Computed values

| Formula | Space group | Method | Result |
|---|---|---|---|
| Na2BiInS4 | P2/m, no. 10 | DFT (r2SCAN) | electrons per atom (filled shells, Bi 6s) 2.0; band centre from the valence band top (filled shells, Bi 6s) -9.55 eV; electrons per atom (filled shells, Bi 6p) 2.1; electrons per atom (filled shells, In 5s) 0.9; band centre from the valence band top (filled shells, In 5s) -5.90 eV; electrons per atom (filled shells, In 5p) 1.5 |
| ZnNiCr4S8 | F-43m, no. 216 | DFT (r2SCAN) | electrons per atom (filled shells, S 3p) 4.8; band centre from the valence band top (filled shells, S 3p) -3.40 eV |
| L21 ScNi2In | - | DFT (r2SCAN) | electrons per atom (filled shells, In 5p) 2.7; band centre from the Fermi level (filled shells, In 5p) -3.08 eV |
| CdGaAsS | R3m, no. 160 | DFT (r2SCAN) | electrons per atom (filled shells, Cd 4d) 10; band centre from the valence band top (filled shells, Cd 4d) -8.33 eV; electrons per atom (filled shells, Ga 4s) 1.0; band centre from the valence band top (filled shells, Ga 4s) -6.89 eV; electrons per atom (filled shells, Ga 4p) 1.8; electrons per atom (filled shells, As 4s) 1.5 |
| Bi2OF4 | C2/c, no. 15 | DFT (r2SCAN) | electrons per atom (filled shells, F 2p) 5.6; band centre from the valence band top (filled shells, F 2p) -2.83 eV |
| VNiGe | Pnma, no. 62 | DFT (r2SCAN) | electrons per atom (filled shells, Ge 4p) 3.3; band centre from the Fermi level (filled shells, Ge 4p) -4.06 eV |
| RbAuO2 | Cmcm, no. 63 | DFT (r2SCAN) | electrons per atom (filled shells, Rb 4p) 6.0; band centre from the valence band top (filled shells, Rb 4p) -10.01 eV; electrons per atom (filled shells, Au 5d) 8.8; band centre from the valence band top (filled shells, Au 5d) -4.13 eV; electrons per atom (filled shells, O 2p) 5.0; band centre from the valence band top (filled shells, O 2p) -2.88 eV |
| CaPdPtIn5 | Imm2, no. 44 | DFT (r2SCAN) | electrons per atom (filled shells, Pd 4d) 9.4; band centre from the Fermi level (filled shells, Pd 4d) -3.38 eV; electrons per atom (filled shells, Pt 5d) 9.1; band centre from the Fermi level (filled shells, Pt 5d) -3.44 eV; electrons per atom (filled shells, In 5s) 1.1; band centre from the Fermi level (filled shells, In 5s) -5.79 eV |
| CeCuGe2 | Cmcm | DFT (r2SCAN) | electrons per atom (filled shells, Ge 4s) 1.4; band centre from the Fermi level (filled shells, Ge 4s) -8.92 eV; electrons per atom (filled shells, Ge 4p) 2.9; band centre from the Fermi level (filled shells, Ge 4p) -3.27 eV |
| Rb3AsSe16 | Fd-3, no. 203 | r²SCAN+rVV10 | electrons per atom (filled shells, Rb 4p) 6.0; band centre from the valence band top (filled shells, Rb 4p) -10.39 eV; electrons per atom (filled shells, As 4s) 1.5; band centre from the valence band top (filled shells, As 4s) -12.26 eV; electrons per atom (filled shells, As 4p) 3.0; electrons per atom (filled shells, Se 4p) 4.2 |
| La2PdCu | Amm2, no. 38 | DFT (r2SCAN) | electrons per atom (filled shells, La 5d) 2.2; band centre from the Fermi level (filled shells, La 5d) -1.88 eV; electrons per atom (filled shells, La 4f) 0.1; band centre from the Fermi level (filled shells, La 4f) -1.92 eV; electrons per atom (filled shells, Pd 4d) 9.2; band centre from the Fermi level (filled shells, Pd 4d) -3.40 eV |
| In2TiCl5 | Cm, no. 8 | r²SCAN+U+rVV10 | electrons per atom (filled shells, In 5s) 1.9; band centre from the valence band top (filled shells, In 5s) -2.51 eV; electrons per atom (filled shells, In 5p) 0.8; electrons per atom (filled shells, Ti 3d) 2.4; band centre from the valence band top (filled shells, Ti 3d) -2.64 eV; electrons per atom (filled shells, Cl 3p) 5.4 |